Calculated properties

r2SCAN+rVV10 predicts that tetragonal Ag2MgSiS4 (I-42m) has a B0 of 67 GPa.
r2SCAN+U gives orthorhombic V3W2O12 (Pbcn) a density of 4.36 g/cm3, an E_compound − E_competing phases of 85 meV per atom and a density of states at the Fermi energy of 0.15 per eV per atom.
a fit to the RPA's screening (on r2SCAN's bands) gives CuAu-ordered Ga0.5Al0.5As (P-4m2) a screening wavenumber of 1.19 Å⁻¹.
PBEsol, quasi-harmonic to first order predicts that B2 FeCo has an average linear thermal expansion coefficient at 300 K (PBEsol) of 7.6 10⁻⁶/K, a DFT-PBEsol average linear TEC in the range 300–1000 K of 8.1 10⁻⁶/K, a PBEsol Grüneisen parameter γ at 300 K of 1.41 and a PBEsol temperature derivative of pressure at constant volume at 300 K of 4.92 MPa/K.
r2SCAN+rVV10 gives the (10-12) surface of Y2ScN3 (P-3m1) a VBM depth below vacuum of 3.42 eV.
the bands' velocities (r2SCAN, with PBEsol's spin-orbit correction) predicts that rhombohedral HfNb2C2 (R-3m) (spin-orbit: if heavy) has an unscreened plasma frequency ωp from the r²SCAN functional of 3.61 eV.
DFT (r2SCAN) gives trigonal Sc3SeS2 (P-3m1) a volume of 18.5 A^3/atom.
DFT (r2SCAN) predicts that LuNbC2 (R-3m) has a calculated bandgap energy of 0.00 eV.
r2SCAN+U+rVV10 gives rhombohedral CaTi(BO3)2 (R-3) a volume of 10.4 A^3/atom.
r2SCAN+rVV10 gives tetragonal ordered CdTe0.2S0.8 (120) (I-4) a VBM depth below vacuum of 6.01 eV.
the bands' velocities (r2SCAN, with PBEsol's spin-orbit correction) gives tetragonal Hf4GaGe (I422) a plasma frequency (r2SCAN, with any SOC correction) of 3.53 eV.
Experimentally, AgInSe2 (I-42d) has a thermal conductivity of 3 W/(m K) (298 K). hybrid DFT (HSE06) predicts that chalcopyrite silver indium selenide (I-42d) (temperature: 300) has a κL,c (300 K, BTE, HSE06) of 1.55 W m⁻¹ K⁻¹.